Formula  Space group  Functional  Result
Al3Ti2Hf  Cmmm  r²SCAN  average Bader volume of Hf 18.1 Å^3; average Bader volume of Ti 12.9 Å^3; average Bader volume of Al 19.3 Å^3
Ag2EuGeSe4  I222  r²SCAN+rVV10  average Bader volume of Ag 21.1 Å^3; average Bader volume of Eu 21.8 Å^3; average Bader volume of Ge 14.8 Å^3; average Bader volume of Se 29.5 Å^3
C14H32Br6P2Se  P-1  r²SCAN+rVV10  average Bader volume of C 9.6 Å^3; average Bader volume of H 6.4 Å^3; average Bader volume of P 7.8 Å^3; average Bader volume of Se 22.9 Å^3; average Bader volume of Br 37.5 Å^3
Co4Nb4Si7  I4/mmm  r²SCAN  average Bader volume of Nb 13.8 Å^3; average Bader volume of Co 11.7 Å^3; average Bader volume of Si 13.0 Å^3